aqueous Si-O scission with OH⁻ as the etching species (Si(OH)3-OSi(OH)2F cluster for SiO2), microsolvated by 3 extra waters, 1 mol/L etchant, associative route by ωB97M-V/SMD//B3LYP-D4 (remark: this method missed its lab check) => Gibbs energy of the reactant complex relative to the separated reactants (25 °C) -43.5 kJ/mol, Gibbs energy of the first transition state relative to the separated reactants (Si-O forms and 2 H transfers, 25 °C) 24.6 kJ/mol, Gibbs energy of the intermediate relative to the separated reactants (adduct, 25 °C) -9.2 kJ/mol, Gibbs energy of the second transition state relative to the separated reactants (Si-O breaks, 25 °C) 8.1 kJ/mol, Gibbs energy of the product complex relative to the separated reactants (25 °C) -25.7 kJ/mol
the aqueous cleavage of the Ge-O bond of Ge(OH)3-OGe(OH)3 (a cluster model of GeO2) by water, 6 further explicit waters, in pure water, associative path by LC-ωPBE-D3(BJ)/SMD//B3LYP-D4 (remark: this method missed its lab check) => Gibbs energy of the reactant complex relative to the separated reactants (25 °C) 2.6 kJ/mol, Gibbs energy of the first transition state relative to the separated reactants (Ge-O forms, 25 °C) 23.7 kJ/mol, Gibbs energy of the first intermediate relative to the separated reactants (adduct, 25 °C) 21.2 kJ/mol, Gibbs energy of the second intermediate relative to the separated reactants (adduct, 25 °C) 40.9 kJ/mol, Gibbs energy of the third intermediate relative to the separated reactants (adduct, 25 °C) 31.1 kJ/mol, Gibbs energy of the fourth transition state relative to the separated reactants (Ge-O breaks, 25 °C) 33.0 kJ/mol
the aqueous oxidation of the Si-Si bond of SiH3-SiH3 (a cluster model of silicon) by HO2⁻, 1 further explicit water, etchant at 1 mol/L, multistep oxidation by ωB97M-V/SMD//B3LYP-D4 (remark: this method missed its lab check; with so few waters the separated reactants lie too high, so the etchant seems too reactive) => Gibbs energy of the reactant complex relative to the separated reactants (25 °C) 26.5 kJ/mol, Gibbs energy of the intermediate relative to the separated reactants (with the bond whole, 25 °C) 9.8 kJ/mol, Gibbs energy of the second transition state relative to the separated reactants (Si-O forms, Si-Si breaks and O-O breaks, 25 °C) 37.7 kJ/mol, Gibbs energy of the product complex relative to the separated reactants (25 °C) -507.8 kJ/mol
H3PO4-assisted hydrolysis of the Si–H bond in SiH3-H in aqueous solution, with 3 extra water molecules treated explicitly, 1 mol L⁻¹ etchant, direct pathway involving no adduct by r2SCAN-D4/SMD//B3LYP-D4 (remark: this method missed its lab check) => Gibbs energy of the reactant complex relative to the separated reactants (25 °C) 27.6 kJ/mol, Gibbs energy of the transition state relative to the separated reactants (Si-O forms, Si-H breaks and 4 H transfers, 25 °C) 109.3 kJ/mol, Gibbs energy of the product complex relative to the separated reactants (25 °C) -36.7 kJ/mol
aqueous oxidation of the Si-H bond of SiH2(GeH3)-H (a SiGe cluster model) by H2O2 with HF, +3 explicit H2O, [preassociated etchant] = 1 M, stepwise oxidation by ωB97M-V/SMD//B3LYP-D4 (remark: this method missed its lab check) => Gibbs energy of the reactant complex relative to the separated reactants (25 °C) 26.0 kJ/mol, Gibbs energy of the first transition state relative to the separated reactants (Si-O forms and 4 H transfers, 25 °C) 113.7 kJ/mol, Gibbs energy of the intermediate relative to the separated reactants (adduct, 25 °C) 106.7 kJ/mol, Gibbs energy of the second transition state relative to the separated reactants (H-O forms, Si-H breaks and O-O breaks, 25 °C) 141.0 kJ/mol, Gibbs energy of the product complex relative to the separated reactants (25 °C) -396.0 kJ/mol
the aqueous cleavage of the Si-Ge bond of SiF3-Ge(SiH3)3 (a cluster model of SiGe) by water, 3 further explicit waters, in pure water, associative path by ωB97M-V/C-PCM//B3LYP-D4 (remark: this method missed its lab check) => Gibbs energy of the reactant complex relative to the separated reactants (25 °C) 23.5 kJ/mol, Gibbs energy of the first transition state relative to the separated reactants (Si-O forms and H transfer, 25 °C) 53.6 kJ/mol, Gibbs energy of the first intermediate relative to the separated reactants (adduct, 25 °C) 24.1 kJ/mol, Gibbs energy of the second transition state relative to the separated reactants (Si-Ge breaks, 25 °C) 77.0 kJ/mol, Gibbs energy of the second intermediate relative to the separated reactants (with the bond broken and a new group on the center, 25 °C) 58.6 kJ/mol, Gibbs energy of the product complex relative to the separated reactants (25 °C) -37.9 kJ/mol
the aqueous cleavage of the Sn-O bond of SnF3-OSn(OH)3 (a cluster model of SnO2) by HF2⁻, 3 further explicit waters, etchant at 1 mol/L, a path on which the metal first binds the new group by LC-ωPBE-D3(BJ)/SMD//B3LYP-D4 (remark: this method missed its lab check; includes the metal's uptake of water; the metal may hold too few waters; forms with a further bridge, which can be much lower, were left out) => Gibbs energy of the reactant complex relative to the separated reactants (25 °C) -162.1 kJ/mol, Gibbs energy of the first transition state relative to the separated reactants (Sn-F forms and H transfer, 25 °C) -111.7 kJ/mol, Gibbs energy of the first intermediate relative to the separated reactants (with the bond whole and a new group other than water on the metal, 25 °C) -197.2 kJ/mol, Gibbs energy of the second transition state relative to the separated reactants (Sn-F forms, Sn-O breaks and H transfer, 25 °C) -117.7 kJ/mol, Gibbs energy of the second intermediate relative to the separated reactants (with the bond whole and a new group other than water on the metal, 25 °C) -211.9 kJ/mol, Gibbs energy of the third transition state relative to the separated reactants (Sn-O breaks, 25 °C) -125.6 kJ/mol
Ge–Ge bond scission by OH⁻ in water for the germanium model cluster Ge(OH)2F–GeH3, microsolvated by 3 extra waters, 1 mol/L etchant, associative route by LC-ωPBE-D3(BJ)/SMD//B3LYP-D4 (remark: this method missed its lab check) => Gibbs energy of the reactant complex relative to the separated reactants (25 °C) 3.4 kJ/mol, Gibbs energy of the first transition state relative to the separated reactants (Ge-O forms and 2 H transfers, 25 °C) 24.6 kJ/mol, Gibbs energy of the first intermediate relative to the separated reactants (adduct, 25 °C) -10.5 kJ/mol, Gibbs energy of the second transition state relative to the separated reactants (Ge-Ge breaks, 25 °C) 91.4 kJ/mol, Gibbs energy of the second intermediate relative to the separated reactants (with the bond broken and a new group on the center, 25 °C) 83.1 kJ/mol, Gibbs energy of the third transition state relative to the separated reactants (Ge-O forms, 25 °C) 86.8 kJ/mol
aqueous cleavage of the Si-H bond of Si(OSiH3)2(SiH3)-H (a cluster model of silicon's native oxide) by F⁻ with NH4⁺, explicit solvation by 3 extra waters, 1 molar etchant in preassociated form, associative channel by r2SCAN-D4/SMD//B3LYP-D4 (remark: this method missed its lab check) => Gibbs energy of the reactant complex relative to the separated reactants (25 °C) 19.5 kJ/mol, Gibbs energy of the first transition state relative to the separated reactants (Si-F forms, 25 °C) 40.5 kJ/mol, Gibbs energy of the intermediate relative to the separated reactants (adduct, 25 °C) 24.0 kJ/mol, Gibbs energy of the second transition state relative to the separated reactants (Si-N forms, Si-H breaks and H transfer, 25 °C) 48.1 kJ/mol, Gibbs energy of the product complex relative to the separated reactants (25 °C) -68.1 kJ/mol
SiF2–NH linkage (Si–N) in the cyclic silicon nitride cluster SiF2NH(SiH2NH) cleaved by water in aqueous solution, associative reaction in pure water with 3 more waters included explicitly by PBE0-D3(BJ)/SMD//B3LYP-D4 (remark: this method missed its lab check) => Gibbs energy of the reactant complex relative to the separated reactants (25 °C) 22.1 kJ/mol, Gibbs energy of the first transition state relative to the separated reactants (Si-O forms, 25 °C) 29.0 kJ/mol, Gibbs energy of the first intermediate relative to the separated reactants (adduct, 25 °C) 18.8 kJ/mol, Gibbs energy of the second transition state relative to the separated reactants (3 H transfers, 25 °C) 18.5 kJ/mol, Gibbs energy of the second intermediate relative to the separated reactants (adduct, 25 °C) -70.6 kJ/mol, Gibbs energy of the third transition state relative to the separated reactants (Si-N breaks, 25 °C) -68.6 kJ/mol
cleavage of the Ti–O bond of the titanium silicate cluster model TiF3-OSi(OH)3 by HF2⁻ in water, 1 M etchant, 3 more waters treated explicitly, bond from the metal to the incoming group forms first by ωB97M-V/C-PCM//B3LYP-D4 (remark: this method missed its lab check; includes the metal's uptake of water; the metal may hold too few waters; forms with a further bridge, which can be much lower, were left out) => Gibbs energy of the reactant complex relative to the separated reactants (25 °C) -72.7 kJ/mol, Gibbs energy of the first transition state relative to the separated reactants (Ti-F forms and H transfer, 25 °C) -34.5 kJ/mol, Gibbs energy of the first intermediate relative to the separated reactants (with the bond whole and a new group other than water on the metal, 25 °C) -86.9 kJ/mol, Gibbs energy of the second transition state relative to the separated reactants (Ti-F forms, 25 °C) -52.2 kJ/mol, Gibbs energy of the second intermediate relative to the separated reactants (with the bond whole and a new group other than water on the metal, 25 °C) -79.1 kJ/mol, Gibbs energy of the third intermediate relative to the separated reactants (with the bond whole and a new group other than water on the metal, 25 °C) -105.5 kJ/mol
aqueous cleavage of the Si-P bond of SiF3-PH2 (a cluster model of phosphorus-doped silicon) by F⁻, microsolvated by 3 extra waters, 1 mol/L etchant, associative route by r2SCAN-D4/SMD//B3LYP-D4 (remark: this method missed its lab check) => Gibbs energy of the reactant complex relative to the separated reactants (25 °C) 32.7 kJ/mol, Gibbs energy of the first intermediate relative to the separated reactants (adduct, 25 °C) -25.7 kJ/mol, Gibbs energy of the second transition state relative to the separated reactants (Si-O forms, 25 °C) -8.0 kJ/mol, Gibbs energy of the second intermediate relative to the separated reactants (adduct, 25 °C) -16.8 kJ/mol, Gibbs energy of the third transition state relative to the separated reactants (Si-P breaks and 3 H transfers, 25 °C) 17.6 kJ/mol, Gibbs energy of the product complex relative to the separated reactants (25 °C) -107.8 kJ/mol
wet chemical oxidation of the Si-Ge bond in SiGe (cluster model Si(OH)F2-GeH3) by aqueous H2O2, 3 additional explicit water molecules, 1 M etchant, stepwise oxidation by PBE0-D3(BJ)/SMD//B3LYP-D4 (remark: this method missed its lab check) => Gibbs energy of the reactant complex relative to the separated reactants (25 °C) 19.4 kJ/mol, Gibbs energy of the intermediate relative to the separated reactants (adduct, 25 °C) 43.8 kJ/mol, Gibbs energy of the second transition state relative to the separated reactants (Ge-O forms, Si-Ge breaks, O-O breaks and H transfer, 25 °C) 54.4 kJ/mol, Gibbs energy of the product complex relative to the separated reactants (25 °C) -441.0 kJ/mol
Si–N bond-breaking reaction of Si(OH)F2-NHSiH3 (a cluster representing silicon nitride) with HF and HCl in water, explicit solvation by 3 extra waters, 1 molar etchant in preassociated form, associative channel by PBE0-D3(BJ)/SMD//B3LYP-D4 (remark: this method missed its lab check) => Gibbs energy of the reactant complex relative to the separated reactants (25 °C) 16.6 kJ/mol, Gibbs energy of the first transition state relative to the separated reactants (Si-F forms and H transfer, 25 °C) 47.5 kJ/mol, Gibbs energy of the intermediate relative to the separated reactants (adduct, 25 °C) -18.6 kJ/mol, Gibbs energy of the product complex relative to the separated reactants (25 °C) -44.8 kJ/mol
aqueous SiF3-OSi(OH)3 + HF reaction (Si–O cleavage, SiO2 cluster model), microsolvated by 4 extra waters, 1 mol/L etchant, associative route by r2SCAN-D4/SMD//B3LYP-D4 (remark: this method missed its lab check) => Gibbs energy of the reactant complex relative to the separated reactants (25 °C) 5.8 kJ/mol, Gibbs energy of the first transition state relative to the separated reactants (Si-F forms and H transfer, 25 °C) 13.4 kJ/mol, Gibbs energy of the first intermediate relative to the separated reactants (adduct, 25 °C) -18.2 kJ/mol, Gibbs energy of the second transition state relative to the separated reactants (Si-O forms, 25 °C) 7.9 kJ/mol, Gibbs energy of the second intermediate relative to the separated reactants (adduct, 25 °C) -3.6 kJ/mol, Gibbs energy of the third intermediate relative to the separated reactants (adduct, 25 °C) -12.7 kJ/mol
the aqueous cleavage of the W-O bond of WO2(OH)-OWO2OH (a cluster model of WO3) by OH⁻, 6 further explicit waters, etchant at 1 mol/L, hydrolysis by ωB97M-V/SMD//B3LYP-D4 (remark: this method missed its lab check; includes the metal's uptake of water; the metal may hold too few waters; forms with a further bridge, which can be much lower, were left out) => Gibbs energy of the reactant complex relative to the separated reactants (25 °C) -127.0 kJ/mol, Gibbs energy of the transition state relative to the separated reactants (W-O breaks, 25 °C) -90.4 kJ/mol, Gibbs energy of the product complex relative to the separated reactants (25 °C) -103.5 kJ/mol
Si-N bond-breaking reaction in wet etching of silicon nitride by aqueous F⁻ (cluster model Si(NH2)2(OH)-NHSiH3), etchant at 1 mol/L, no additional explicit waters, associative path by ωB97M-V/SMD//B3LYP-D4 (remark: this method missed its lab check; with so few waters the separated reactants lie too high, so the etchant seems too reactive) => Gibbs energy of the reactant complex relative to the separated reactants (25 °C) -25.3 kJ/mol, Gibbs energy of the first transition state relative to the separated reactants (Si-F forms, 25 °C) 7.7 kJ/mol, Gibbs energy of the intermediate relative to the separated reactants (adduct, 25 °C) -28.3 kJ/mol, Gibbs energy of the second transition state relative to the separated reactants (Si-N breaks and H transfer, 25 °C) 44.1 kJ/mol, Gibbs energy of the product complex relative to the separated reactants (25 °C) -37.3 kJ/mol
the aqueous cleavage of the Si-O bond of Si(OSiH3)(OH)2-OSiH3 (a cluster model of SiO2) by OH⁻, 6 further explicit waters, etchant at 1 mol/L, associative path by PBE0-D3(BJ)/SMD//B3LYP-D4 (remark: this method missed its lab check) => Gibbs energy of the reactant complex relative to the separated reactants (25 °C) -27.1 kJ/mol, Gibbs energy of the first transition state relative to the separated reactants (Si-O forms and H transfer, 25 °C) 44.4 kJ/mol, Gibbs energy of the intermediate relative to the separated reactants (adduct, 25 °C) 6.5 kJ/mol, Gibbs energy of the second transition state relative to the separated reactants (Si-O breaks, 25 °C) 31.3 kJ/mol, Gibbs energy of the product complex relative to the separated reactants (25 °C) -22.8 kJ/mol
the aqueous cleavage of the Al-P bond of Al(OH)2(H2O)-PH2 (a cluster model of AlP) by OH⁻, 3 further explicit waters, etchant at 1 mol/L, hydrolysis by DLPNO-CCSD(T)/CBS//B3LYP-D4 plus ωB97M-V/SMD solvation (remark: this method missed its lab check; includes the metal's uptake of water; the metal may hold too few waters) => Gibbs energy of the reactant complex relative to the separated reactants (25 °C) -67.9 kJ/mol, Gibbs energy of the first transition state relative to the separated reactants (Al-P breaks, 25 °C) -32.1 kJ/mol, Gibbs energy of the intermediate relative to the separated reactants (with the bond broken and no new group other than water on the metal, 25 °C) -56.8 kJ/mol, Gibbs energy of the product complex relative to the separated reactants (25 °C) -142.0 kJ/mol
the aqueous cleavage of the Ge-Si bond of GeH2(SiH3)-SiH3 (a cluster model of SiGe) by water (helped by ethylenediamine), 3 further explicit waters, etchant at 1 mol/L, direct path with no adduct by PBE0-D3(BJ)/SMD//B3LYP-D4 (remark: this method missed its lab check) => Gibbs energy of the reactant complex relative to the separated reactants (25 °C) 22.8 kJ/mol
aqueous Si-O scission with OH⁻ as the etching species (Si(OH)3-OSiH3 cluster for SiO2), microsolvated by 6 extra waters, 1 mol/L etchant, associative route by ωB97M-V/SMD//B3LYP-D4 (remark: this method missed its lab check) => Gibbs energy of the reactant complex relative to the separated reactants (25 °C) -19.9 kJ/mol, Gibbs energy of the first transition state relative to the separated reactants (Si-O forms and H transfer, 25 °C) 36.0 kJ/mol, Gibbs energy of the intermediate relative to the separated reactants (adduct, 25 °C) 0.7 kJ/mol, Gibbs energy of the second transition state relative to the separated reactants (Si-O breaks, 25 °C) 23.6 kJ/mol, Gibbs energy of the product complex relative to the separated reactants (25 °C) -18.1 kJ/mol
the aqueous cleavage of the Si-C bond of SiF3-C2H5 (a cluster model of a low-k film, as made or after a plasma) by HF, 3 further explicit waters, etchant at 1 mol/L, associative path by LC-ωPBE-D3(BJ)/SMD//B3LYP-D4 (remark: this method missed its lab check) => Gibbs energy of the reactant complex relative to the separated reactants (25 °C) 31.6 kJ/mol, Gibbs energy of the first transition state relative to the separated reactants (Si-F forms and H transfer, 25 °C) 41.2 kJ/mol, Gibbs energy of the intermediate relative to the separated reactants (adduct, 25 °C) 26.8 kJ/mol, Gibbs energy of the second transition state relative to the separated reactants (Si-O forms, Si-C breaks and 2 H transfers, 25 °C) 136.7 kJ/mol, Gibbs energy of the product complex relative to the separated reactants (25 °C) -68.9 kJ/mol
attack of H3PO4(aq) that breaks the Si–N bond of Si(NH2)3-NH2 (a cluster representing silicon nitride), microsolvated by 6 extra waters, 1 mol/L etchant, associative route by PBE0-D3(BJ)/SMD//B3LYP-D4 (remark: this method missed its lab check) => Gibbs energy of the reactant complex relative to the separated reactants (25 °C) -27.8 kJ/mol, Gibbs energy of the first transition state relative to the separated reactants (Si-O forms and H transfer, 25 °C) -1.7 kJ/mol, Gibbs energy of the intermediate relative to the separated reactants (adduct, 25 °C) -89.0 kJ/mol, Gibbs energy of the second transition state relative to the separated reactants (Si-N breaks, 25 °C) -42.2 kJ/mol, Gibbs energy of the product complex relative to the separated reactants (25 °C) -106.0 kJ/mol
F⁻ attack on a Zr(OH)3-OZr(OH)3 cluster representing ZrO2 with Zr–O bond rupture in aqueous medium, no additional explicit H2O molecules, 1 mol/L etchant, path in which the incoming group first binds to the metal by ωB97M-V/C-PCM//B3LYP-D4 (remark: this method missed its lab check; includes the metal's uptake of water; the metal may hold too few waters; with so few waters the separated reactants lie too high, so the etchant seems too reactive; forms with a further bridge, which can be much lower, were left out) => Gibbs energy of the reactant complex relative to the separated reactants (25 °C) -58.6 kJ/mol, Gibbs energy of the first transition state relative to the separated reactants (Zr-F forms, 25 °C) -37.0 kJ/mol, Gibbs energy of the intermediate relative to the separated reactants (with the bond whole and a new group other than water on the metal, 25 °C) -122.9 kJ/mol, Gibbs energy of the second transition state relative to the separated reactants (Zr-O breaks, 25 °C) -14.7 kJ/mol, Gibbs energy of the product complex relative to the separated reactants (25 °C) -0.1 kJ/mol